{"formula": "beta-trisilicon tetranitride", "case": "pair made of phosphorus at the silicon position and the oxygen interstitial, defect charge -1, Cs point symmetry", "xc": "RPBE at r2SCAN's lattice", "O-P bond distance at the defect site [angstrom]": 1.506}
{"formula": "elementary step NH3* + Br* → NH2* + HBr* on β-Mo2N(001) with mixed Mo/N termination", "xc": "harmonic transition-state theory on optB88-vdW//rev-vdW-DF2", "remark": "the same calculation in rev-vdW-DF2 missed its lab check on barriers", "log10 of the backward rate constant in site⁻¹ s⁻¹ at 300 °C and unit coverages": 11.9}
{"formula": "neutral loss of PH3 on electron ionization of gaseous Ni(CO)(PH3) (products: Ni(CO)⁺ + PH3 + 2 e⁻)", "xc": "r2SCAN-D4//ωB97X-D3(BJ)", "remark": "not checked against measurements; the double hybrid and the other functionals disagree", "E_th (thermochemical, 0 K) [eV]": 9.76}
{"formula": "low-cristobalite SiO2(101) carrying 4.9 single silanol (≡Si–OH) sites per nm²", "case": "etch step (*O)3Si(OH) + H2O(g) → (*O)2Si(OH)2 + *OH (H2O breaking the Si-O back bond, with a neighbouring group of the surface as the proton's relay), 1.63 nm² surface cell", "xc": "HSE06-D3(BJ)//r2SCAN+rVV10 with a CCSD(T) cluster correction", "remark": "not checked against measurements", "initial-state adsorption energy E_ad (negative for binding) [eV]": -0.68, "relative energy of the product (separated reactants = 0) [eV]": 0.64}
{"formula": "zinc telluride (ZnTe)", "sg": "F-43m", "case": "substitutional F on the Te site at the (111) intrinsic stacking fault, q = +1", "xc": "DFT-r2SCAN", "remark": "not checked against measurements", "dopant segregation energy at the site closest to the fault plane, taken from the side of the polar fault with the lower dopant energy, negative values meaning segregation is favored [eV]": -0.003}
{"formula": "surface reaction SiH2N(C(CH3)(NCH3))(CH3)(ads) → SiHN(C(CH3)(NCH3))(CH3)(ads) + H(ads) on Ir(111)", "xc": "harmonic transition-state theory on RPBE//rev-vdW-DF2", "remark": "the saddle is mainly another motion than the bond's breaking", "log10 k_f(200 °C) in s⁻¹": 12.7, "log10 k_f(300 °C) in s⁻¹": 12.7, "log10 k_f(400 °C) in s⁻¹": 12.7, "log10 of the backward rate constant in site⁻¹ s⁻¹ at 300 °C and unit coverages": 2.3}
{"formula": "N-terminated rock-salt TaN(111) / bcc Mo(110) junction", "case": "lower crystal first, 5:6 ratio of surface cells, max. strain 0.7%, 19° between close-packed directions of adjacent crystals", "xc": "DFT-r2SCAN", "remark": "an idealized interface", "net Bader charge on the lower TaN per unit interface area [e/nm²]": -6.1, "Bader charge transfer per unit area, top Mo (positive when this Mo donates electrons) [e/nm²]": 6.1}
{"formula": "O vacancy near the interface of SiO2 on the polar faces of 4H-SiC", "case": "4.0 Å into the amorphous SiO2 from interface 1, the Si face, (0001), of 4H-SiC against SiO2, at a site bonded to 2 Si, Fermi level at the VBM of 4H-SiC, against O2 molecules", "xc": "DFT-r2SCAN", "remark": "one site in one model; not checked against measurements", "formation energy for a defect charge of +1 [eV]": 6.60, "formation energy for a defect charge of 0 [eV]": 6.03}